According to PET-MAD-S 1.6 (machine-learned potential), Cs₂PbSnBrCl₅ (I4mm) (remark: doubtful: the cell and its end members may not have kept one structure) has an alloy formation enthalpy from the Fm3̄m parent compounds Cs₂PbSnBr₆ and Cs₂PbSnCl₆ of 1.232 meV per atom. According to GGA-PBEsol, Cs2PbSnBr2Cl4 (I4/mmm) (remark: doubtful: the cell and its end members may not have kept one structure) has an alloy formation enthalpy from the Fm3̄m parent compounds Cs₂PbSnBr₆ and Cs₂PbSnCl₆ of 1.817 meV per atom.